compound & symmetry & case & functional & remark & result \\
\hline
SiClI2 on Si-terminated NiSi2(111) & - & - & rev-vdW-DF2 & - & minimum Si(ads)-Si(surf) bond distance 2.36 angstrom; Cl–Si bond length in the adsorbate 2.08 angstrom; Si–I bond length in the adsorbate 2.48 angstrom \\
gaseous TeCl3⁺ & - & cation of: tellurium trichloride & ωB97M-V//ωB97X-D3(BJ) & - & spin multiplicity of the ground state 1 \\
V_O at the 180° domain wall parallel to (100) in the polar orthorhombic Pca2₁ phase of ZrO2 & - & with the tetragonal pattern reversed and the polar layers in register, charge +2, defect at (0.25, 0.25, 0.25) of the non-polar parent's cell, 4-fold O site, one defect per 51 Å² of wall & HSE06 on r²SCAN+rVV10 geometries & not checked against measurements; the wall slides freely from some places; uncorrected for its images' field, which can attract the wall & defect–wall interaction energy, with attraction counted as positive 0.398 eV \\
clean copper (111) surface & - & reaction Cl* + SiMe3* → SiMe3Cl (ligand's removal by a reducing agent's fragment; following SiMe3Cl → SiMe3* + Cl*; the grafted Si is bonded to three Cu of the surface), 0.88 nm² supercell & rev-vdW-DF2//r²SCAN+rVV10 & not checked against measurements & reaction energy with products at infinite separation 0.59 eV; E_rxn, adsorbed final state, no desorption 0.17 eV; energy needed to release the adsorbed product into the gas phase 0.41 eV \\
m-ZrO2 (space group P21/c) with substitutional Sc at 3.12% of cation sites and Cl at 1.56% of anion sites & - & σ = 0, single SQS configuration, Zr31ScO63Cl & r²SCAN+rVV10 & - & ECN of Sc 6.5; average first-shell bond length of Sc 2.162 angstrom; ECN of Zr 6.7; average first-shell bond length of Zr 2.145 angstrom; ECN of O 3.4; average first-shell bond length of O 2.144 angstrom \\
cubic SrTiO3 & Pm-3m & In on Ti's site, with the pure elements as reservoirs & hybrid DFT (HSE06) & a hybrid suits this metal reservoir poorly; not checked against measurements & formation energy ΔEf with the Fermi level at the center of the bandgap 6.40 eV; defect charge state q (EF at midgap) -1 e; ΔEf(q = -1) with the Fermi energy at the VBM 8.06 eV \\
the gas-phase dissociative electron attachment e⁻ + CHF2CF2CH2F → CHF2CF2CH2⁻ (as loosely held pieces) + F & - & parent molecule: 1,1,2,2,3-pentafluoropropane & CCSD(T)//ωB97X-D3(BJ) & not checked against measurements & 0 K thermochemical threshold energy 2.54 eV \\
molybdenum monocarbide & No. 187 & Co-for-Mo substitution (CoMo) & RPBE on r²SCAN geometries & not checked against measurements & dissolution energy of Co with elemental bulk Co and Mo as reference states 2.32 eV \\
amorphous SiO2 with 4.1 OH per nm² & - & reaction O-H* + Ru(PhEt)(Et-chd) → O-Ru(PhEt)(Et-chd·H)* (Ru(PhEt)(Et-chd) = (1-ethyl-1,4-cyclohexadiene)(ethylbenzene)ruthenium) at a full inhibitor layer of acetic acid (bound by AcOH + OH* → C2H3O2* + H2O; 3.4 per nm²), less one molecule per cell,, 1.45 nm² cell & r²SCAN+rVV10 & not checked against measurements; a spectator ligand has slipped on or left its metal; an unconfirmed saddle; crowded by its periodic images; one patch of a glass that a learned potential made; the slab has a lower form & Ea from the adsorbed state 1.72 eV \\
reaction Ru(dmbd)(CO)2* → Ru(CO)2* + dmbd* on Ru(10-15) & - & dmbd: 2,3-dimethylbutadiene & harmonic transition-state theory on optB88-vdW//rev-vdW-DF2 & the same calculation in rev-vdW-DF2 missed its lab check on barriers; a bond is so stretched that an adsorbate may be little more than its pieces & log10(kf/s⁻¹) at 200 °C 7.5; log10(kf/s⁻¹) at 300 °C 8.3; log10(kf/s⁻¹) at 400 °C 8.9 \\
free-standing (110) film of 7 cation layers cut from zinc blende (F-43m) ZnO & - & indices in the a, b, c = 4.5, 4.5, 4.5 Å setting, adsorbate-free & HSE06 on r²SCAN+rVV10 geometries & not checked against measurements; the k-mesh can miss a band edge & ionisation potential averaged over the two faces 6.91 eV; electron affinity averaged over both surfaces 4.22 eV; calculated energy gap (counting any surface states) 2.69 eV \\
alpha-Al2O3 & R-3c & Ag on Al's site, charge -2 & DFT (r2SCAN) & such values missed their lab check & initial-state O 1s core-level binding-energy shift relative to the perfect crystal, averaged over 3 atoms 2.1 Å from the defect center -1.53 eV; initial-state O 1s core-level binding-energy shift relative to the perfect crystal, averaged over 3 atoms 2.5 Å from the defect center -1.67 eV; initial-state O 1s core-level binding-energy shift relative to the perfect crystal, averaged over 3 atoms 3.0 Å from the defect center -0.57 eV; O 1s binding energy shift relative to defect-free bulk in the initial-state approximation (single atom 4.2 Å from the defect centre) -1.11 eV \\